r2SCAN meta-GGA gives La9In3C2 (space group #164) a bulk modulus of 44 GPa.

r2SCAN meta-GGA predicts that SrAu2ZnSn (space group #119) has a bulk modulus of 72 GPa.

r2SCAN meta-GGA predicts that Ti5Fe4Ru (space group #123) has a bulk modulus of 210 GPa.

r2SCAN meta-GGA gives Hf3Zr2Bi2 (space group #12) a bulk modulus of 103 GPa.

r2SCAN meta-GGA gives Y7Al (space group #225) a bulk modulus of 42 GPa.

r2SCAN meta-GGA gives silica (space group #12) a bulk modulus of 38 GPa. Measurements on SiO2 (amorphous, silica glass) find a bulk modulus of 37 GPa.

r2SCAN meta-GGA gives SrTi(PO4)2 (space group C2/c) a bulk modulus of 75 GPa.

r2SCAN+rVV10 gives LaAs2 (space group P21/c) a bulk modulus of 68 GPa.

r2SCAN meta-GGA gives plutonium disilicide (space group #191) a bulk modulus of 100 GPa.

r2SCAN meta-GGA gives TlVO2(SO4)·3H2O (space group #4) a bulk modulus of 37 GPa.

r2SCAN meta-GGA predicts that CaRuF5 (space group #14) has a bulk modulus of 54 GPa.

r2SCAN meta-GGA gives ZrAgAuZn (space group #216) a bulk modulus of 132 GPa.

r2SCAN+rVV10 gives Ba2SiSe5 (space group Cm) a bulk modulus of 32 GPa.

r2SCAN meta-GGA gives ordered Hf0.75Ti0.25Si (space group #6) a bulk modulus of 157 GPa.

r2SCAN+U gives CaCoF5 (space group C2/m) a bulk modulus of 46 GPa.

r2SCAN meta-GGA predicts that MoFeAl (space group I4mm) has a bulk modulus of 173 GPa.

r2SCAN meta-GGA predicts that Pt5CuZn4 (space group #123) has a bulk modulus of 201 GPa.

r2SCAN+rVV10 predicts that Tl3SbSe3 (space group #198) has a bulk modulus of 24 GPa.

r2SCAN meta-GGA predicts that K2HgCl4·H2O (space group #55) has a bulk modulus of 18 GPa.

r2SCAN meta-GGA predicts that MoPt6Au (space group #123) has a bulk modulus of 255 GPa.

r2SCAN+U gives Ni2InGeO6 (space group P1) a bulk modulus of 200 GPa.

r2SCAN meta-GGA gives YCrGa5 (space group #123) a bulk modulus of 76 GPa.

r2SCAN meta-GGA gives SrYZn2Ga2 (space group #164) a bulk modulus of 57 GPa.

r2SCAN meta-GGA gives BaSr3Ag (space group Pm-3m) a bulk modulus of 16 GPa.